Computed values

With r²SCAN+rVV10//PBE0-D3(BJ), we obtain for the gas-phase reaction Co(acac)2 → Co(acac) + acac (acac: acetylacetonate) (remark: not checked against measurements) a reaction enthalpy at 298 K of 437.6 kJ/mol.
With ωB97M-V//PBE0-D3(BJ), we obtain for the gas-phase reaction PH2(SMe) → PH + MeSH (remark: not checked against measurements) a reaction enthalpy at 298 K of 236.6 kJ/mol, a Gibbs energy of reaction at 298 K and 1 bar of 192 kJ/mol, a Gibbs energy of reaction at 500 K and 1 bar of 162 kJ/mol and a Gibbs energy of reaction at 700 K and 1 bar of 132 kJ/mol.
Calculations on the gas-phase insertion IrF6 + SiCl2 → Ir(SiCl2F)F5 with r²SCAN-D4//ωB97X-D3(BJ) (remark: the same calculation in ωB97M-V missed its lab check on transition metals' reaction enthalpies; a species has a lower, rearranged form; strong spin-orbit coupling is left out) yield a reaction enthalpy at 298 K of -310.0 kJ/mol.
Calculations on the gas-phase reaction Si(CH3)2(N(CH3)2)2 + SiH(OSiH3)3 → SiH(CH3)2(N(CH3)2) + Si(OSiH3)3(N(CH3)2) (second reactant: a molecular model of a hydride; surface modeled: silica) with PW6B95-D3(BJ)//ωB97X-D3(BJ) (remark: not checked against measurements) yield a reaction enthalpy at 298 K of -5.4 kJ/mol.
Calculations on the gas-phase reaction Fe(iPr-amd)3 + H2O → Fe(OH)(iPr-amd)2 + HiPr-amd (iPr-amd: N,N'-diisopropylacetamidinato) with PBE0-D3(BJ) (remark: not checked against measurements; a ground state's spin is unsure) yield a reaction enthalpy at 298 K of 4.0 kJ/mol and a reaction entropy at 298 K and 1 bar of 92 J/(mol K).
Calculations on the gas-phase reaction GeH3I → GeH2 + HI with ωB97M-V//PBE0-D3(BJ) (remark: not checked against measurements) yield a reaction enthalpy at 298 K of 215.9 kJ/mol, a Gibbs energy of reaction at 298 K and 1 bar of 173 kJ/mol, a Gibbs energy of reaction at 500 K and 1 bar of 144 kJ/mol and a Gibbs energy of reaction at 700 K and 1 bar of 116 kJ/mol.
Calculations on the gas-phase reaction Al(CH3CH(CH3)O)(CH3)2 + SiH3OH → Al(OSiH3)(CH3)2 + CH3CH(CH3)OH (second reactant: a molecular model of a lone silanol, in its smallest model; surface modeled: silica) with CCSD(T)//ωB97X-D3(BJ) (remark: not checked against measurements) yield a reaction enthalpy at 298 K of -24.7 kJ/mol.
Calculations on the gas-phase reaction InH2(SH) → InH + H2S with CCSD(T)//PBE0-D3(BJ) (remark: not checked against measurements) yield a reaction enthalpy at 298 K of 84.9 kJ/mol.